{"formula": "AuCa", "sg": "Pm-3m, no. 221", "case": "wavelength: 633, thickness: 10", "xc": "PBEsol", "b* (yellowness/blueness)": -9, "CIELAB chroma C*ab": 9, "planar-surface αs [%]": 32, "daylight transmittance at a film thickness of 10 nm [%]": 46, "hyperbolic bandwidth [eV]": 0.00, "reflectivity difference ΔR between polarisations at λ = 633 nm [points]": 0}
{"formula": "WInO3", "sg": "Pm-3m, no. 221", "case": "wavelength: 633, thickness: 200", "xc": "PBEsol", "b* (yellowness/blueness)": 11, "CIELAB chroma C*ab": 14, "planar-surface αs [%]": 54, "daylight transmittance at a film thickness of 200 nm [%]": 0.0, "hyperbolic bandwidth [eV]": 0.00, "reflectivity difference ΔR between polarisations at λ = 633 nm [points]": 0}